Simulation summary

According to optB88-vdW//r2SCAN+rVV10, the reaction HfCl4 → HfCl3* + Cl* at a full inhibitor layer of methanethiol (bound by MeSH + OH* → CH3S* + H2O; 3.3 per nm²) on amorphous HfO2 with 6.7 OH per nm² (1.19 nm² cell) (remark: not checked against measurements; from a constrained structure, not a true saddle; one patch of a glass that a learned potential made; the constraint may raise the top) has a transition-state energy referenced to the reactants at infinite separation of -0.61 eV, an activation energy Ea referenced to the adsorbed state of 0.89 eV and an inhibitor-induced shift in transition-state energy (inhibited minus uninhibited surface, each at its best site) of 1.39 eV. According to r2SCAN+rVV10, the reaction Hf(MeCp)2Me(OMe) → C14H19HfO* + H* (by C-H scission; Hf(MeCp)2Me(OMe) = methoxo(methyl)bis(methylcyclopentadienyl)hafnium) at a full inhibitor layer of butanethiol (bound by BuSH → C4H9S* + ½ H2; 6.1 per nm²), less one molecule per cell, on clean tungsten (110) surface (1.48 nm² cell) (remark: not checked against measurements; an unconfirmed saddle; the reference layer relaxed to a lower form) has a transition-state energy referenced to the reactants at infinite separation of 1.56 eV, an activation energy Ea referenced to the adsorbed state of 2.28 eV and an inhibitor-induced shift in transition-state energy (inhibited minus uninhibited surface, each at its best site) of 4.50 eV.